r2SCAN+D3(BJ) gives HfPt2Se6 [R-3] a mass density of 8.282 g/cm^3, a mean nearest-neighbour distance of 2.541 angstrom, a lattice parameter along the a axis of 6.319 angstrom, a c lattice constant of 18.14 angstrom and a ⟨d⟩ from the Se site to its 3 NNs of 2.574 angstrom. HSE06 predicts that InAl₂P₃ [Imm2] (+2.4% biaxial strain in the (001) plane, other dimensions held) has a calculated band gap of 2.3 eV. r2SCAN gives MgBeSi2As4 [I-4] a lattice parameter along the a axis of 5.578 angstrom, a c lattice constant of 10.88 angstrom, a mass density of 3.816 g/cm^3 and a mean nearest-neighbour distance of 2.356 angstrom. r2SCAN gives LuTiNO2 [I212121] a max. Γ phonon freq. (computed cell) of 882.7 cm-1. HSEsol gives HfZr₂TiO₈ [I4̄2m] (+1% biaxial strain in the (001) plane) a calculated minimum direct band gap of 5.248 eV. MACE-MPA-0 (machine-learned potential) predicts that PtNiGe₂Si₂ [R3̄m] (+1.2% uniaxial strain along [0001]) has a ΔE vs. the undeformed cell of 0.680 meV per atom and a uniaxial normal stress (compression negative) of 1.153 GPa. r2SCAN predicts that Cu₂HgGeS₂Te₂ [Fmm2] (-0.8% biaxial strain in the (010) plane) has a longest Cu–X distance (X = first-shell neighbor) of 2.562 angstrom and an εzz (z normal to the (010) plane) of 0.527 %. MS0 gives RaSrMgMoO₆ [F4̄3m] a mean atomic volume of 13 A^3/atom. SCAN gives PbGeP₂ [I4̄2d] (remark: doubtful: it includes the strain energy of another functional's geometry) a formation energy from the elements of 0.1 eV atom⁻¹. r2SCAN gives YTa₂Ni₂ [I4/mmm] a softest optical mode frequency at q = 0 (negative if unstable) of 42.95 cm-1. LDA predicts that LiAg₂NbSe₂S₂ [P2] has a mean atomic volume of 26 A^3/atom. r2SCAN+SOC gives Pt₆ZnGa [Cmmm] a mean atomic volume of 15 A^3/atom. r2SCAN+D3(BJ)-ATM predicts that NaLi₂SbBr₆ [R3̄] (on the lattice of NaLi2AsBr6) has a softest optical mode frequency at q = 0 (negative if unstable) of 57.01 cm-1, an average high-frequency dielectric constant of 3.927, a n∞ (orientational average) of 1.982 and an optical birefringence (extraordinary minus ordinary) of -0.172. EAM (force field) predicts that Au₄Ag [I4/mmm] has a bulk modulus B0 of 149 GPa. r2SCAN+D3(BJ) predicts that BiSb3Te4Br4 [Cm] has a formation energy from the elements of -0.5 eV atom⁻¹. PET-OMAD-S+D3(BJ) (machine-learned potential) predicts that MgHg2Zn3Se6 [P3m1] has a softest optical mode frequency at q = 0 (negative if unstable) of 16.09 cm-1. HSE12s gives LaLiSTe [R-3m] (+1.5% biaxial strain in the (10-10) plane) (remark: without LO-TO splitting) a highest Γ-point phonon frequency of 306 cm-1. r2SCAN gives fluorite-type PtGa2 [Fm-3m] (-1% uniaxial strain along [001]) a mass density of 10.65 g/cm^3, a mean nearest-neighbour distance of 2.568 angstrom, a smallest first-neighbour distance of platinum of 2.568 angstrom, a longest Pt–X distance (X = first-shell neighbor) of 2.568 angstrom and an average lateral strain of 0.444 %. r2SCAN+SOC gives CuInTe₂ [I4̄2d] a calculated minimum direct band gap of 0.248 eV. Measurements on it find a band gap of 1.01 eV (chalcopyrite). optB86b-vdW gives GaAlB₂N₄ [R3m] an electron band mass of 0.42 m₀. PBEsol0 predicts that Bi₃AsS₃Te₃ [Pm] (on the lattice of Bi3SbS3Te3) has a calculated minimum direct band gap of 1.448 eV. r2SCAN gives Pd₄Sn [Cmmm] a softest optical mode frequency at q = 0 (negative if unstable) of 108.7 cm-1. r2SCAN gives RbKLi₂Se₂ [P4mm] (on the lattice of RbKLi2S2) a mean nearest-neighbour distance of 2.796 angstrom and a ⟨d⟩ from the Se site to its 4 NNs of 2.558 angstrom. SCAN predicts that Nb5CN4 [P-6m2] has a calculated band gap of 0.0 eV.